DFT results

H-capped germanium (100)-(2×1) surface, one H on each atom of the dimers, reaction Ge-H* + B2H6 → Ge-B2H5* + H2, 1.28 nm² cell / r2SCAN+rVV10 (remark: this method missed its lab check on barriers; a higher saddle may lie on the way; other bonds change too; the saddle may be that of another motion) / reaction barrier from the adsorbed state 1.27 eV / TS energy relative to separated reactants 1.07 eV
a-HfO2 (F coverage: 6.7 nm⁻²), reaction Ru(tmm)(CO)3 → Ru(tmm)(CO)2* + CO (Ru(tmm)(CO)3 = tricarbonyl(trimethylenemethane)ruthenium), 1.19 nm² cell / r2SCAN+rVV10 (remark: this method missed its lab check on barriers; one patch of a glass that a learned potential made; the slab has a lower form) / reaction barrier from the adsorbed state 1.71 eV / TS energy relative to separated reactants 0.63 eV
clean Co(0001), reaction C2H3O2* + H2 → AcOH + H* at a full inhibitor layer of acetic acid (bound by AcOH → C2H3O2* + ½ H2; 6.8 per nm²), 1.47 nm² cell / optB88-vdW//r2SCAN+rVV10 (remark: r2SCAN+rVV10 missed its lab check on layers' densities and losses; includes a rearrangement of the surface) / reaction barrier from the adsorbed state 0.27 eV
AlN(0001), with NH2 on three in four of the top Al atoms and NH3 on the rest, carrying the product of N-H* + Ru(EtCp)(dmpd) → N-Ru(EtCp)* + Hdmpd, reaction Ru(EtCp)* + H2 → RuH* + EtCpH, 1.00 nm² cell / r2SCAN+rVV10 (remark: not checked against measurements; a lower path may exist; a structure isn't fully relaxed; the polar slab has an unscreened field; the precursor's own reaction is doubtful; the saddle covers only part of the step; the saddle may be that of another motion) / reaction barrier from the adsorbed state 2.09 eV / TS energy relative to separated reactants 1.97 eV
clean Cu(100), reaction HfCp(NMe2)3 → Hf(NMe2)3* + C5H5* (HfCp(NMe2)3 = (cyclopentadienyl)tris(dimethylamido)hafnium), 1.01 nm² cell / optB88-vdW//r2SCAN+rVV10 (remark: r2SCAN+rVV10 missed its lab check on barriers; a higher saddle may lie on the way; crowded by its periodic images; the adsorbed molecule has a nearly broken bond) / reaction barrier from the adsorbed state 0.77 eV
Si(100)-(2×1), with one H on each dimer atom, carrying the product of Si-H* + MoO2Cl2 → Si-MoO2Cl* + HCl (with one of its O inserted into a bond of the surface), reaction MoOCl(μ-O)* + H2 → MoHCl(OH)(μ-O)*, 1.18 nm² cell / optB88-vdW//r2SCAN+rVV10 (remark: not checked against measurements; a barrierless path may exist; a spin crossing wasn't calculated; its electronic state is in doubt; the path was followed in a higher electronic state; the precursor's own reaction is doubtful) / reaction barrier from the adsorbed state 1.23 eV / largest on-path barrier, referenced to a local minimum along the path 1.88 eV
clean W(110), reaction Mo(PhEt)2 → C16H19Mo* + H* (by C-H scission; Mo(PhEt)2 = bis(ethylbenzene)molybdenum) at a full inhibitor layer of aniline (bound by aniline → C6H6N* + ½ H2; 2.7 per nm²), less one molecule per cell,, 1.48 nm² cell / optB88-vdW//r2SCAN+rVV10 (remark: not checked against measurements; crowded by its periodic images) / reaction barrier from the adsorbed state 0.64 eV
hydroxylated α-cristobalite SiO2(101) (4.9 single silanols/nm²), reaction Ru(PhEt)(Et-chd) → Ru(PhEt)* + Et-chd (with further changes of bonds; Ru(PhEt)(Et-chd) = (1-ethyl-1,4-cyclohexadiene)(ethylbenzene)ruthenium), 1.63 nm² cell / ωB97M-V//r2SCAN+rVV10 (remark: r2SCAN+rVV10 missed its lab check on barriers; a lower path may exist; other bonds change too; the saddle covers only part of the step; the saddle may be that of another motion) / reaction barrier from the adsorbed state 1.85 eV / TS energy relative to separated reactants 0.76 eV
monoclinic ZrO2(-111), hydroxylated (4.5 bridging OH per nm²), reaction O-H* + Ru(C6H6)(chd) → O-Ru(chd)(C6H6·H)* (Ru(C6H6)(chd) = (benzene)(1,3-cyclohexadiene)ruthenium), 1.33 nm² cell / r2SCAN+rVV10 (remark: this method missed its lab check on barriers; a higher saddle may lie on the way; a lower path may exist) / reaction barrier from the adsorbed state 2.27 eV / TS energy relative to separated reactants 1.28 eV
pristine TiN(100), reaction GaMe3 → GaMe2* + Me* (GaMe3 = trimethylgallium) at a full inhibitor layer of butanethiol (bound by BuSH → C4H9S* + ½ H2; 5.6 per nm²), 1.78 nm² cell / rev-vdW-DF2//r2SCAN+rVV10 (remark: not checked against measurements; from a constrained structure, not a true saddle; its electronic state is in doubt; the inhibitors move aside, over an unknown barrier; the reference layer relaxed to a lower form) / reaction barrier from the adsorbed state 3.71 eV
amorphous Si3N4 with 4.3 NH2 and 4.3 NH per nm², reaction C11H19O2* + H2O → Hthd + OH* at a full inhibitor layer of 2,2,6,6-tetramethyl-3,5-heptanedione (enol) (bound by Hthd + NH2* → C11H19O2* + NH3; 1.7 per nm²), 1.16 nm² cell / optB88-vdW//r2SCAN+rVV10 (remark: r2SCAN+rVV10 missed its lab check on layers' densities and losses; crowded by its periodic images; its edge-sharing tetrahedra may be unusually reactive; one patch of a glass that a learned potential made; the slab has a lower form) / reaction barrier from the adsorbed state 0.94 eV
amorphous InGaZnO4 with 6.9 OH per nm², reaction Hf(MeCp)2Me(OMe) → Hf(MeCp)2(OMe)* + Me* (with one of the surface's OH pulled off it and onto the Hf in the product's settled form, so that the unit has no bond to the surface; Hf(MeCp)2Me(OMe) = methoxo(methyl)bis(methylcyclopentadienyl)hafnium), 1.16 nm² cell / rev-vdW-DF2//r2SCAN+rVV10 (remark: r2SCAN+rVV10 missed its lab check on barriers; one patch of a glass that a learned potential made; the slab has a lower form) / reaction barrier from the adsorbed state 0.66 eV / TS energy relative to separated reactants -0.70 eV
amorphous TiO2 with 4.1 OH per nm², carrying the product of O-H* + Mo(PhEt)2 → O-Mo(PhEt)(PhEt·H)*, reaction Mo(PhEt)(PhEt·H)* + H2 → Mo(PhEt·H)(H2)* + PhEt (with the co-reactant's H-H bond parted), 1.46 nm² cell / optB88-vdW//r2SCAN+rVV10 (remark: not checked against measurements; a higher saddle may lie on the way; a lower path may exist; an unconfirmed saddle; its electronic state is in doubt; one patch of a glass that a learned potential made; the precursor's own reaction is doubtful) / reaction barrier from the adsorbed state 1.33 eV / TS energy relative to separated reactants 1.21 eV
amorphous Si2N2O (1.7 NH2/nm², 3.4 OH/nm², 3.4 NH/nm²), reaction O-H* + Ru(PhEt)(Et-chd) → O-Ru(Et-chd)(PhEt·H)* (Ru(PhEt)(Et-chd) = (1-ethyl-1,4-cyclohexadiene)(ethylbenzene)ruthenium), 1.18 nm² cell / optB88-vdW//r2SCAN+rVV10 (remark: r2SCAN+rVV10 missed its lab check on barriers; a higher saddle may lie on the way; a lower path may exist; an unconfirmed saddle; crowded by its periodic images; its edge-sharing tetrahedra may be unusually reactive; one patch of a glass that a learned potential made; the slab has a lower form) / reaction barrier from the adsorbed state 1.45 eV / TS energy relative to separated reactants 0.27 eV
GaN(0001), with OH on three in four of the top Ga atoms and H2O on the rest, reaction O-H* + HfCl4 → O-HfCl3* + HCl, 1.05 nm² cell / r2SCAN+rVV10 (remark: this method missed its lab check on barriers; a lower path may exist; includes a surface proton's move; other bonds change too; the polar slab has an unscreened field; the slab has a lower form) / reaction barrier from the adsorbed state 0.31 eV
bare Ru(0001), reaction Co(CO)3(NO) → Co(CO)3* + NO*, 1.01 nm² cell / r2SCAN+rVV10 (remark: this method missed its lab check on barriers; the saddle may be that of another motion) / reaction barrier from the adsorbed state 0.43 eV / TS energy relative to separated reactants -3.73 eV